Computed values

crystal; symmetry; system; theory; remark; ΔE vs. Pmm2 order [meV atom⁻¹]
As1 Nb4 P3; Fdd2; -; DFT-PBE; -; 4.522
HgCdSeTe; P2221; -; r2SCANh; doubtful: it includes the strain energy of another functional's geometry; -0.681
P1 Pb3 Sb1; P2; ordered P2 structure; rSCAN; doubtful: it includes the strain energy of another functional's geometry; 17.44
Ba2 Hf1 O6 Ti1; Fm-3m; -; PET-OMAD-S (machine-learned potential); doubtful: the cells may differ in a second way, such as a distortion that only some of them made, so their differences needn't come from the stated change; -4.611
Hf3 O8 Zr1; P-1; -; revPBE; doubtful: it includes the strain energy of another functional's geometry; -0.081
double perovskite Ba2ScTaO6; -; P4/mmm ordering, 100% unlike pairs; SCAN; doubtful: it includes the strain energy of another functional's geometry; -65.04
K1 La1 O6 Ti2; P4/mmm; -; hybrid DFT (HSE06); doubtful: it includes the strain energy of another functional's geometry; 21.55
Pb2ZrGeO6; Amm2; Amm2 order with 50% unlike pairs; DFT-PBEsol; doubtful: it includes the strain energy of another functional's geometry; 12.37
In1 N2 Sc1; P4/mmm; -; DFT (r2SCAN); doubtful: it includes the strain energy of another functional's geometry; 20.35
Hf1 O6 Sr2 Ti1; Fm-3m; -; PET-OMAD-S (machine-learned potential); doubtful: the cells may differ in a second way, such as a distortion that only some of them made, so their differences needn't come from the stated change; -9.253
Pd1 Pt1 S2; Pmmm; Pmmm ordering, 67% unlike pairs; MACE-MPA-0 (machine-learned potential); -; -5.632
Al1 Ga1 P1 Sb1; Pm; -; optB88-vdW; doubtful: it includes the strain energy of another functional's geometry; -0.746
Al2 Ga1 In1 N4; P1; -; PET-OMAD-S (machine-learned potential); -; 1.712
In2PSb; P-4m2; P-4m2 order with 33% unlike pairs; PBE+D3; doubtful: it includes the strain energy of another functional's geometry; -3.492
As3 Ga4 P1; Amm2; -; PET-OMAD-S (machine-learned potential); -; 2.287
Mo2 S3 Se1; P2_1/m; -; DFT (LDA); doubtful: it includes the strain energy of another functional's geometry; -0.723